Computed values

With r2SCAN, we obtain for Re at the In position (Re_In) in InSb in P3m1, no. 156 (1 in 18) a unit-cell parameter a of 4.602 Å, a cell parameter along the c axis of 7.584 Å, an average bond length at the dopant site (4 nearest neighbors) of 2.591 Å and a volumetric strain based on volume per atom of -1.204 %.

Calculations on Cu2ScAlS2Se2 in C2, no. 5 with HSE06 yield a unit-cell parameter a of 7.735 Å, a b lattice parameter of 11.25 Å, a cell parameter along the c axis of 5.464 Å, a density of 4.068 g/cm³, an average nearest-neighbour interatomic distance of 2.339 Å and a mean bond length at the Sc site for 4-fold coordination of 2.513 Å.